DFT results

Na₂CdSnS₃Se in Cm, No. 8 was studied in DFT-HSE06, where its frequency of the highest optical mode at Γ in the computed cell equals 344.2 cm^-1.
lithium barium selenide (Li₂BaSe₂) in I4/mmm, No. 139 (in the Li₂BaTe₂ lattice) was studied in DFT-r2SCAN, where its computed band gap equals 2.4 eV.
intermetallic RuRh₃Sn₈ in P422, No. 89 was studied in SevenNet-0 (machine-learned potential), where its shear modulus (VRH average) equals 20.60 GPa, its isotropic Young's modulus in the Voigt–Reuss–Hill (VRH) scheme equals 57.98 GPa, its frequency of the highest optical mode at Γ in the computed cell equals 180.2 cm^-1, its enthalpy of mixing ΔH_mix from the I4/mcm end members RuSn₂ and RhSn₂ equals -0.875 meV atom⁻¹, its Poisson's ratio (Voigt–Reuss–Hill average) equals 0.407 and its speed of sound (longitudinal, polycrystalline) equals 3.772 km/s.
intermetallic TaVWRu in P4mm, No. 99 (under uniaxial strain of -4.5% in the [110] direction, other dimensions fixed) was studied in DFT-HSE06, where its D(E) averaged from about 0.2 eV below to about 0.2 eV above EF equals 0.283 states/eV per atom, its mean magnitude of the group velocity on the Fermi surface equals 4.645 10⁵ m/s, its E(ε) − E(0) equals 44.40 meV atom⁻¹ and its axial stress under uniaxial loading (tensile positive) equals -21.56 GPa.
intermetallic LaLuZrGa₂ in I4̄m2, No. 119 (at 8 GPa) was studied in optB88-vdW, where its D(E) averaged from about 0.2 eV below to about 0.2 eV above EF equals 0.994 states/eV per atom.
intermetallic SrCaAu₂Zn in Imm2, No. 44 (uniaxial [001] strain of +2%) was studied in DFT (LDA), where its D(E) averaged from about 0.2 eV below to about 0.2 eV above EF equals 0.454 states/eV per atom.
Within DFT-r2SCAN, ordered Ge₀.₅Si₂.₅N₄ in F4̄3m, No. 216 (uniaxial [111] strain of +1.6%) is found to have a computed smallest direct gap of 3.959 eV.
zirconium niobium gold nitride (Zr₂NbAuN) in P4/mmm, No. 123 was studied in AM05, where its V/N equals 16 Å³ per atom.
magnesium hafnium nitride (MgHfN₂) in I4₁/amd, No. 141 was studied in DFT-PBEsol, where its V/N equals 11 Å³ per atom.
cesium thallium vanadium selenide (Cs₂TlVSe₄) in I4̄2m, No. 121 was studied in DFT-PBEsol, where its static dielectric constant equals 12.
MgO2 in Cmcm was studied in TM, where its V/N equals 10 Å³ per atom.
Sc3YO6 in P3m1 was studied in PET-OMat-S (machine-learned potential), where its V/N equals 12 Å³ per atom.
Within DFT-r2SCAN, magnesium titanium nitride (MgTi₃N) in Pm3̄m, No. 221 is found to have a Poisson's ratio (Voigt–Reuss–Hill average) of 0.265, a speed of sound (longitudinal, polycrystalline) of 7.929 km/s, a transverse acoustic velocity vT in polycrystalline form of 4.483 km/s and a ΘD (elastic) of 606.9 K.
ordered In₀.₅Ga₀.₂₅Al₀.₂₅P in P3m1, No. 156 (at 8 GPa) was studied in PET-MAD-S 1.6 (machine-learned potential), where its V/N equals 21 Å³ per atom.
Within PET-OMAD-S (machine-learned potential), lead germanide (PbGe₅) in P4̄m2, No. 115 (remark: without LO-TO splitting) is found to have a highest Γ-point phonon frequency of 265 cm^-1.
zinc nickel silicide (ZnNi₂Si₂) in I4/mmm, No. 139 was studied in DFT-PBEsol, where its c-axis resistivity–mean free path product equals 7.789 10⁻¹⁶ Ω m².
intermetallic TaRh₂ in P6₃/mmc, No. 194 was studied in optPBE-vdW, where its ΔEf equals -0.5 eV/atom.
Within SevenNet-l3i5 (machine-learned potential), Lu₂OSeF₂ in R3̄m, No. 166 is found to have a B0 of 115 GPa.
4Hb-TaS₂ (+0.5% (0001) biaxial strain) was studied in optB88-vdW, where its D(E) averaged from about 0.4 eV below to about 0.4 eV above EF equals 0.559 states/eV per atom, its E(ε) − E(0) equals 0.712 meV atom⁻¹ and its mean in-plane stress (negative in compression) equals 1.121 GPa.
Within rev-vdW-DF2, Hf2SiS6 in P-31m (remark: doubtful: two programs disagree under rev-vdW-DF2) is found to have a lattice thermal conductivity parallel to c (300 K) of 1.550 W/m-K.
GaAl₂BN₄ in I4̄2m, No. 121 (-3% (001) biaxial strain) was studied in DFT-PBEsol (remark: without LO-TO splitting), where its highest Γ-point phonon frequency equals 839 cm^-1.
Within DFT-r2SCAN, ordered InP₀.₄As₀.₄Sb₀.₂ in Cm, No. 8 is found to have a ΔEf of -0.3 eV/atom.
cubic SnTe (uniaxial [110] strain of +1%) was studied in BEEF-vdW, where its E(ε) − E(0) equals 0.504 meV atom⁻¹ and its axial stress under uniaxial loading (tensile positive) equals 0.477 GPa.
Within N12, B₄PBiSb₂ in R3m, No. 160 is found to have a ΔEf of 0.4 eV/atom.